Computed values

r2SCAN+SOC gives orthorhombic Zr-Pt-Pd-Au compound ZrPtPdAu (Pmmm, No. 47) a density of states within about 0.2 eV of the Fermi energy of 1.068 states/eV per atom and a Fermi velocity averaged over the Fermi surface of 2.321 10⁵ m/s.
HSE06 predicts that tetragonal Ti-Zn-Ga compound Ti3Zn2Ga (P4/mmm, No. 123) has a density of states within about 0.2 eV of the Fermi energy of 0.685 states/eV per atom, an elastic constant C11 of 121.7 GPa, an elastic constant C12 of 142.1 GPa, an elastic constant C13 of 97.48 GPa, an elastic constant C33 of 154.6 GPa and an elastic constant C44 of 98.92 GPa.
r2SCAN predicts that Nb3Mo3CuAl (R3) has a density of states within about 0.2 eV of the Fermi energy of 1.026 states/eV per atom.
PBEsol gives CaScS2 (P63/mmc) (on the lattice of CaYS2) a density of states within about 0.2 eV of the Fermi energy of 0.478 states/eV per atom.
r2SCAN gives B1 HfN ([111] axis strained uniaxially by -1.2%) a density of states within about 0.2 eV of the Fermi energy of 0.291 states/eV per atom, a Fermi velocity averaged over the Fermi surface of 11.17 10⁵ m/s, a total energy per atom referenced to zero strain of 1.868 meV atom⁻¹ and a tension-positive uniaxial stress of -4.238 GPa.
MS0 predicts that hexagonal Zr-Ru-Ga compound ZrRuGa (P-62m, No. 189) has a density of states within about 0.2 eV of the Fermi energy of 0.273 states/eV per atom.
HSE12s gives YRhPt (Imma) (on the lattice of LaRhPt) a density of states within about 0.2 eV of the Fermi energy of 0.770 states/eV per atom.
r2SCAN gives orthorhombic Ti-Nb-Ga-Al compound TiNbGaAl (Pmmm, No. 47) (+2% (100) biaxial strain) a density of states within about 0.2 eV of the Fermi energy of 0.508 states/eV per atom, a Fermi velocity averaged over the Fermi surface of 5.219 10⁵ m/s, a total energy per atom referenced to zero strain of 4.038 meV atom⁻¹ and an average in-plane stress (tensile positive) of 2.012 GPa.